First-principles data

| crystal | symmetry | case | method | remark | work function [eV] |
|---|---|---|---|---|---|
| TiNb3Ga2 | Cmmm | (100) surface, 10.7 Å film | vdW-DF2 | - | 4.37 |
| AgZn4 (001) | C2/m, no. 12 | 11.0 Å film | PBEsol | - | 4.25 |
| Ba2SrMg (110) | P4mm, no. 99 | 9.0 Å film | PBEsol | - | 2.52 |
| Sc2PTe2 | - | nanosheet | r2SCAN | - | 5.72 |
| Lu2Cu2In | P4/mbm | (100) surface, 10.9 Å film | HSE06 | - | 3.33 |
| Ba4GaO | Pmn21 | (110) surface, 12.4 Å film | PBEsol | - | 2.41 |
| AuBi2Sb | R-3m | (10-10) surface, 6.2 Å film | HSE06 | doubtful | 4.48 |
| Li | - | thin film exposing the (0001) face, about 15 Å thick, with Mg for the outermost Li | AM05 | - | 3.35 |
| Hf2MnRh | - | thin film exposing the (110) face, about 9 Å thick, with Ir for the outermost Mn | PBEsol | - | 4.38 |
| Mg2Eu | - | (10-10) film, about 11 Å thick | r2SCAN | - | 2.95 |
| Y3ZnGa3Ge2 (10-10) | P-62m, no. 189 | 6.1 Å film | HISS | - | 2.99 |
| V3S2 | - | Ti substituting for V (13-fold site) in a sheet, 16.7% Ti | MS-PBEl | doubtful | 4.10 |
| Pt2Cu (001) | Cmcm, no. 63 | 9.7 Å film | rev-vdW-DF2 | - | 5.62 |
| CaY2Cu6 | P6/mmm | (10-10) surface, 6.3 Å film | PBEsol | - | 3.77 |
| Mg4La2IrRh | Amm2 | (010) surface, 4.1 Å film | HSE12s | - | 3.01 |
| Sc2SiSe (10-10) | R-3m, no. 166 | 10.9 Å film | r2SCAN | - | 3.73 |
| ZrTiSb2 (001) | P2_1, no. 4 | 11.0 Å film | MS-PBEl | - | 3.78 |
| Sc2NiGa | - | thin film exposing the (110) face, about 9 Å thick (on the ordered crystal's own axes), with Cu for the outermost Ni | HISS | - | 3.86 |
| Pd3Au2In2Sn (11-20) | R3m, no. 160 | 4.4 Å film | PBEsol | - | 4.58 |
| Hf2Ti2BiSb | I4mm | (100) surface, 4.0 Å film | r2SCAN | - | 3.64 |
| Ba2N2F (010) | C2/c, no. 15 | 6.2 Å film | BLYP | - | 0.18 |
| L12 Ni3Fe | Pm-3m | (311) surface, 6.3 Å film | optPBE-vdW | - | 4.80 |
| ZrNbSn (100) | I4/mmm, no. 139 | 8.0 Å film | PBEsol | - | 4.21 |
| InGa4Bi (11-20) | P6/mmm, no. 191 | 7.1 Å film | PBEsol | - | 4.08 |
| Si2Se | - | substitutional Bi on the Se site (BiSe) in a sheet, 1 in 16 | LDA | doubtful | 4.86 |
| Hf2Zr3Rh3 (010) | Immm, no. 71 | 11.7 Å film | HSE06 | - | 4.05 |
| Rh2B (001) | Pnnm, no. 58 | 7.9 Å film | r2SCAN | - | 5.04 |
| Ti6TaIn5 (010) | Cmmm, no. 65 | 13.1 Å film | r2SCAN | - | 4.36 |
| URhIn (10-10) | P-62m, no. 189 | 12.3 Å film | PBEsol | - | 3.38 |
| Ag2ZnF5 | Cmcm | (001) surface, 10.6 Å film | MS-B86bl | - | 6.66 |
| Rh2NiZn3 (10-10) | P-3m1, no. 164 | 7.2 Å film | BEEF-vdW | - | 4.79 |
| ZrTiS4 | - | Nb substituting for Zr in a sheet, 1 in 6 | PBEsol | doubtful | 5.57 |